Calculated properties

galena (PbS) [Fm-3m], -1% biaxial strain in the (111) plane / LDA / computed band-gap energy 0.00 eV [experiment: unstrained PbS (galena, Fm-3m): band gap = 0.4 eV]
Ba<sub>2</sub>CdC<sub>3</sub>N<sub>6</sub> [C2/m] / evGW@r2SCAN / computed band-gap energy 4.71 eV
Pb<sub>2</sub>Cd<sub>2</sub>S<sub>3</sub>Se [R-3m] / MS2 / computed band-gap energy 0.84 eV
FeTaO<sub>4</sub> [F222] / r2SCAN / computed band-gap energy 2.06 eV
Sc2Ge [P-3m1] / r2SCAN+D3(BJ) / computed band-gap energy 0.00 eV
Y<sub>2</sub>InCu<sub>3</sub> [P4mm] / HSE06 / computed band-gap energy 0.00 eV
KNa2BiBr6 [R3] / HISS / computed band-gap energy 4.89 eV
MgZrIrAl [F-43m] / HSE06 / computed band-gap energy 1.44 eV